Formula, System, Theory, Remark, Mean energy of the Sb p level in the conduction band (above the valence band edge) [eV], Bottom of the Sb p level in the conduction band (above the valence band edge) [eV], Top of the Sb p level in the conduction band (above the valence band edge) [eV], Filling of the Sb p level in the conduction band [%], Share on Sb of the Sb p level in the conduction band [%]
InGaZnO4 (R3m) with Sb on 11.1% of the Ga sites (1.4×10²¹ cm⁻³), "crystal with Ga and Zn in separate layers, periodic array of neutral dopants, at the undoped r2SCAN lattice, no spin-orbit coupling", HSE06 on r²SCAN geometries, not checked against measurements, 5.72, 5.56, 5.79, 0.0, 36
InGaZnO₄ (space group R3m) with 6.25% Sb substitution on the Ga sublattice (7.7×10²⁰ cm⁻³), "periodically doped crystal, Ga and Zn segregated by layer, neutral dopants, cell held at the pristine r2SCAN size and shape, no spin-orbit interaction", TASK on r²SCAN geometries, not checked against measurements, 5.32, 5.06, 5.49, 0.0, 31
ZnO (space group P6_3mc) doped with 5.9×10²⁰ cm⁻³ of Sb replacing 1.39% of the Zn atoms, "periodic doping, neutral charge state, lattice vectors held at pristine r2SCAN values, 3m symmetry at the dopant, SOC off", LAK on r²SCAN geometries, "not checked against measurements; another form is close in energy, and other methods may prefer it", 3.86, 3.60, 4.48, 0.0, 31